When PbSnSe₂ (space group R3̄m, rhombohedral) is calculated with DFT-r2SCAN, the shear modulus is 31 GPa and the Young's modulus is 77 GPa.

We ran r2SCAN+rVV10 on Sc₃Co₂In₄ (space group P6̄, hexagonal) and found that its shear modulus is 54 GPa and its Young's modulus is 136 GPa.

When LiMnHfSe₄ (space group Imma, orthorhombic) is calculated with DFT-r2SCAN, the shear modulus is 19 GPa and the Young's modulus is 51 GPa.

We ran DFT-r2SCAN on C49 HfSi₂ (space group Cmcm, orthorhombic) and found that its shear modulus is 102 GPa and its Young's modulus is 245 GPa.

We ran DFT-r2SCAN on HgTh₂N₂ (space group I4/mmm, tetragonal) and found that its shear modulus is 33 GPa and its Young's modulus is 88 GPa.

When ZrSi2-type LuGe₂ is calculated with DFT-r2SCAN, the shear modulus is 53 GPa and the Young's modulus is 130 GPa.

When LaY₂OsSi₂ (space group Pnma, orthorhombic) is calculated with DFT-r2SCAN, the shear modulus is 35 GPa and the Young's modulus is 91 GPa.

When Cu2TeSe3 (space group Cc) is calculated with r2SCAN+rVV10, the shear modulus is 19 GPa and the Young's modulus is 50 GPa.

When BaBi₂ (space group P2₁/m, monoclinic) is calculated with r2SCAN+rVV10, the shear modulus is 19 GPa and the Young's modulus is 47 GPa.

We ran r2SCAN+U on Sr2MnGe2O7 (space group P-421m) and found that its shear modulus is 30 GPa and its Young's modulus is 81 GPa.

When Hf₂CoAl₈ (space group P4/mmm, tetragonal) is calculated with DFT-r2SCAN, the shear modulus is 81 GPa and the Young's modulus is 198 GPa.

When Mg₂NiNb₂O₈ (space group C2/c, monoclinic) is calculated with r2SCAN+U, the shear modulus is 72 GPa and the Young's modulus is 187 GPa.

We ran DFT (LDA) on K₂ZrGe₂O₇ (space group C2/c, monoclinic) and found that its shear modulus is 41 GPa and its Young's modulus is 104 GPa.

When MoSi2-type Hf₂Cu (space group I4/mmm, tetragonal) is calculated with DFT-r2SCAN, the shear modulus is 60 GPa and the Young's modulus is 156 GPa.

We ran DFT-r2SCAN on Ni₂GaAl₂ (space group P3̄m1, trigonal) and found that its shear modulus is 94 GPa and its Young's modulus is 232 GPa.

When Rb₄Fe₂O₅ (space group C2/c, monoclinic) is calculated with r2SCAN+U, the shear modulus is 16 GPa and the Young's modulus is 42 GPa.